When Sr2InSn2 [P4/mnc] is calculated with r2SCAN, the σ_abs/V for a small spherical nanoparticle in water at λ = 400–700 nm is 16 μm²/μm³ and the σ_abs/V for a small spherical nanoparticle in water at λ = 700–1350 nm is 5.9 μm²/μm³.
We ran r2SCAN on Sr3In4Al2 [C2/m] and found that its σ_abs/V for a small spherical nanoparticle in water at λ = 400–700 nm is 14 μm²/μm³ and its σ_abs/V for a small spherical nanoparticle in water at λ = 700–1350 nm is 4.4 μm²/μm³.